Q: What does PBE give for I_Te in LuTe (lutetium monotelluride) in P63/mmc (25% I-doped)?
A: The density of electronic states g(E) within roughly 0.4 eV on either side of the Fermi level is 0.611 states/eV per atom.

Task: estimate the r2SCAN result for neutral O_i in TiIr2Al in P4/mmm (32-atom supercell).
Answer: density of electronic states g(E) within roughly 0.4 eV on either side of the Fermi level 0.326 states/eV per atom

Q: What does r2SCAN give for a neutral Ga vacancy (site 3 of 4) in In2Ga4AsSb5 in Pm (24-atom cell)?
A: The density of electronic states g(E) within roughly 0.4 eV on either side of the Fermi level is 0.148 states/eV per atom.

Q: What does optB88-vdW give for Hf3P2S3 in P-62m?
A: The density of electronic states g(E) within roughly 0.4 eV on either side of the Fermi level is 0.184 states/eV per atom.

Q: What does PBEsol give for La_K (19-fold site) in K2Ag8Te3Se3 in Pmm2 (1 out of 4)?
A: The density of electronic states g(E) within roughly 0.4 eV on either side of the Fermi level is 0.223 states/eV per atom.

Task: estimate the PBEsol result for In4Te3 (tetraindium tritelluride) in R-3m (remark: doubtful).
Answer: density of electronic states g(E) within roughly 0.4 eV on either side of the Fermi level 0.442 states/eV per atom

Task: estimate the PBE result for Sn_Al (next to 8 Al, 3 Nb and 1 Ta) in TaNbAl6 in C2/m (1 out of 18).
Answer: density of electronic states g(E) within roughly 0.4 eV on either side of the Fermi level 0.203 states/eV per atom

Q: What does SCAN give for Nb_Ta in BaTaO3 in Pm-3m (25% Nb-doped)?
A: The density of electronic states g(E) within roughly 0.4 eV on either side of the Fermi level is 0.246 states/eV per atom.

Task: estimate the PBEsol result for VMoN2 in P-6m2.
Answer: density of electronic states g(E) within roughly 0.4 eV on either side of the Fermi level 0.478 states/eV per atom

Task: estimate the r2SCAN result for neutral Al_Hf in HfZr2AlC4 in Pmmm (32-atom supercell).
Answer: density of electronic states g(E) within roughly 0.4 eV on either side of the Fermi level 0.408 states/eV per atom

Q: What does PBE give for Ti_Zr in ZrCl3 (zirconium(III) chloride) in P63/mcm (1 out of 6)?
A: The density of electronic states g(E) within roughly 0.4 eV on either side of the Fermi level is 0.257 states/eV per atom, the degree of spin polarisation around E_F is 39.70 %, the total spin magnetic moment of the cell is 0.682 μ_B and the largest atomic spin magnetic moment is 0.732 μ_B.

Q: What does PW91 give for Ti3Co3Si2Ge in P-6?
A: The density of electronic states g(E) within roughly 0.4 eV on either side of the Fermi level is 0.782 states/eV per atom and the largest atomic spin magnetic moment is 0.000 μ_B.